Calculated properties

Si-N bond scission by aqueous H$_{3}$PO$_{4}$ in Si(NH$_{2}$)$_{2}$(OH)-NHSiH$_{3}$ (a model cluster for Si3N4), no further explicit waters, etchant at 1 mol/L, associative path
functional: ωB97M-V/SMD//B3LYP-D4
remark: this method missed its lab check
G$_{rel}$ of the 4th TS (Si–N bond-breaking step, 25 °C, separated reactants as reference): -33.0 kJ mol⁻¹
product-complex free energy at 25 °C, referenced to the free reactants: -65.3 kJ mol⁻¹

HO$_{2}$⁻ cleavage of the Si–N bond in Si(NH$_{2}$)F$_{2}$–N(SiH$_{3}$)$_{2}$ (Si3N4 cluster model) in aqueous solution, without O–O bond scission, 3 further explicit waters, etchant at 1 mol/L, associative path
functional: r²SCAN-D4/SMD//B3LYP-D4
remark: this method missed its lab check; in ωB97M-V/SMD it lies below a neighboring minimum, so is no barrier from that side
Gibbs energy ΔG of the 2-fold H-transfer transition state TS4 referenced to the separate reactants at 25 °C: -22.3 kJ mol⁻¹

reaction SiF$_{3}$-OHf(OH)$_{3}$ + HF (aqueous Si–O cleavage, Hf silicate cluster model), 3 further explicit waters, etchant at 1 mol/L, associative path
functional: LC-ωPBE-D3(BJ)/SMD//B3LYP-D4
remark: this method missed its lab check; in ωB97M-V/SMD it lies below a neighboring minimum, so is no barrier from that side; includes the metal's uptake of water; the metal may hold too few waters; forms with a further bridge, which can be much lower, were left out
TS4 Gibbs energy ΔG referenced to the separate reactants at 25 °C (transfer of hydrogen): -62.6 kJ mol⁻¹